Simulation summary

Compound	Symmetry	Method	Remark	Result
Nb4Au	Fmmm	r²SCAN	metallic, and in good metals electrons carry most of the heat	B/G 4.13; compressional wave velocity 4.70 km/s; S-wave velocity V_S 2.01 km/s; Debye sound velocity v_D 2.27 km/s; Debye characteristic temperature 259 K; κ_min 0.71 W/m-K
K3LuCl6	R-3, no. 148	r²SCAN	-	r2SCAN-calculated gap in the absence of spin-orbit effects 5.99 eV
Na2PdSe2	Cmc2_1, no. 36	r²SCAN	-	C44 17.7 GPa; C55 8.0 GPa; C66 12.9 GPa
Sr3YTe4	Cmmm, no. 65	r2SCAN+rVV10	-	average Sr Bader charge 1.43 e; average Y Bader charge 1.77 e; average Te Bader charge -1.52 e
FrTiCl3	C2/m, no. 12	r2SCAN+U+rVV10	-	electron m* (∥ b) 7.7 m₀; electron mass parallel to the c-axis 16 m₀
Sc8InS4	I4/m, no. 87	r²SCAN	-	unscreened Drude plasma frequency ħω_p 1.99 eV; minimum Drude plasma frequency over polarization directions 1.61 eV; energy of the lowest-lying plasmon 16.70 eV; solar absorptivity of the opaque material 49 %; visible light transmission (VLT) through a 10 nm film 36 %; width of the hyperbolic frequency range 0.00 eV
K8Sb2Te	Immm	r2SCAN+rVV10 shifted to the HSE06 gap	-	calculated absorption threshold measured from the band-gap energy 0.21 eV; direct absorption edge (α = 10 μm⁻¹) 2.16 eV; optical absorption coefficient for vertical transitions at a wavelength of 589 nm 8.6 per μm; ideal solar conversion efficiency of a 0.5 micron thick PV cell without phonon-assisted absorption 28.1 %
Zr2Au4Zn3	C2/m, no. 12	r²SCAN	-	occupation n_4d per Zr atom 3.4; normalized first moment of the occupied Zr 4d projected density of states about E_F -2.58 eV; occupation n_5d per Au atom 9.6; normalized first moment of the occupied Au 5d projected density of states about E_F -5.16 eV; occupation n_3d per Zn atom 10; normalized first moment of the occupied Zn 3d projected density of states about E_F -7.64 eV